First-principles data

formula & space group & method & vibrational free energy F$_{vib}$ at T = 50 K [meV/atom] & vibrational free energy F$_{vib}$ at T = 100 K [meV/atom] & vibrational free energy F$_{vib}$ at T = 200 K [meV/atom] & vibrational free energy F$_{vib}$ at T = 298 K [meV/atom] & vibrational free energy F$_{vib}$ at T = 600 K [meV/atom] & vibrational free energy F$_{vib}$ at T = 1000 K [meV/atom] \\
\hline
La$_3$YO$_6$ & Ia$\bar{3}$ & DFT (r2SCAN) & 50 & 48 & 36 & 15 & -88 & -282 \\
Sr2Sn & Pnma & DFT (r2SCAN) & 15 & 7 & -25 & -68 & -247 & -544 \\
Na$_3$NpO$_4$ & Fmmm & DFT (r2SCAN) & 51 & 49 & 38 & 18 & -84 & -275 \\
Li$_4$Zn(NH$_2$)$_6$ & C222$_1$ & DFT (r2SCAN) & 194 & 193 & 188 & 178 & 121 & 5 \\
Mo$_2$C & P$\bar{3}$1m & DFT (r2SCAN) & 60 & 58 & 47 & 28 & -69 & -253 \\
Ti2Ni2InSb & I-42d & DFT (r2SCAN) & 36 & 33 & 18 & -7 & -127 & -346 \\
ordered AlAs$_{0.5}$P$_{0.5}$ & I$\bar{4}$2d & DFT (r2SCAN) & 51 & 49 & 38 & 18 & -83 & -274 \\
Ba4Au2AsP & P2/m & r2SCAN+rVV10 & 14 & 5 & -30 & -76 & -263 & -571 \\
RbZn(HSeO$_3$)$_2$Br & P2/c & DFT (r2SCAN) & 94 & 90 & 76 & 54 & -46 & -231 \\
wurtzite AlAs & P63mc & DFT (r2SCAN) & 44 & 42 & 28 & 5 & -107 & -312 \\
cotunnite-type CaH$_2$ & - & DFT (r2SCAN) & 120 & 119 & 114 & 104 & 49 & -71 \\
alpha-BaCaAlF$_7$ & - & DFT (r2SCAN) & 54 & 51 & 40 & 19 & -82 & -272 \\
LiBaBO$_3$ & P2$_1$/c & DFT (r2SCAN) & 84 & 83 & 73 & 56 & -28 & -191 \\
ScCrN$_2$ & R$\bar{3}$m & DFT (r2SCAN) & 76 & 76 & 71 & 60 & -8 & -154 \\
Cs$_2$Zn$_3$O$_4$ & Ibam & DFT (r2SCAN) & 44 & 40 & 23 & -4 & -125 & -344 \\
NiGa2O4 & P4122 & r2SCAN+U & 71 & 70 & 64 & 50 & -27 & -183 \\
tetragonal CuO$_{6}$Sr$_{2}$Te & I4/m & DFT (r2SCAN) & 58 & 57 & 45 & 26 & -71 & -256 \\
Hf$_2$CN & R$\bar{3}$m & DFT (r2SCAN) & 64 & 62 & 51 & 33 & -58 & -235 \\
Bi$_2$O$_2$Se & C2/c & r2SCAN+rVV10 & 35 & 29 & 7 & -26 & -167 & -412 \\
hexagonal perovskite RbMgH$_3$ & - & DFT (r2SCAN) & 107 & 105 & 97 & 83 & 12 & -131 \\
MgCuAl2 & Cmcm & DFT (r2SCAN) & 40 & 38 & 25 & 1 & -112 & -320 \\
HfOS & P213 & DFT (r2SCAN) & 55 & 53 & 41 & 22 & -77 & -265 \\
ordered Cd$_{0.5}$Zn$_{0.5}$S & P$\bar{4}$m2 & DFT (r2SCAN) & 35 & 31 & 12 & -18 & -149 & -382 \\
Ta$_5$Ge$_3$ & I4/mcm & DFT (r2SCAN) & 29 & 26 & 6 & -24 & -161 & -401 \\
ZnIn2CrO6 & P1 & r2SCAN+U & 64 & 63 & 54 & 37 & -50 & -221 \\
TiF$_4$ & C2/c & r2SCAN+rVV10 & 60 & 58 & 45 & 24 & -76 & -265 \\
BaCu$_3$O$_4$ & Cmmm & DFT (r2SCAN) & 52 & 50 & 37 & 15 & -90 & -287 \\
HfAu3 & Pmmn & DFT (r2SCAN) & 16 & 9 & -21 & -64 & -237 & -528 \\
Ba$_2$AuScO$_4$ & P4/mmm & DFT (r2SCAN) & 46 & 43 & 26 & 0.0 & -119 & -335 \\
ZnScInF$_6$ & P312 & DFT (r2SCAN) & 42 & 38 & 20 & -8 & -133 & -356 \\
double perovskite Sr$_2$InOsO$_6$ & - & DFT (r2SCAN) & 57 & 55 & 43 & 23 & -76 & -264 \\
CuInHfS4 & Imma & DFT (r2SCAN) & 35 & 31 & 13 & -16 & -145 & -376 \\